gaseous Mn(NH2)(CO)3⁺, sextet, cation of: amidotricarbonylmanganese | PBE0-D3(BJ)//ωB97X-D3(BJ) (remark: a ground state's spin is unsure) | ΔE_elec (quartet − sextet) 0.26 eV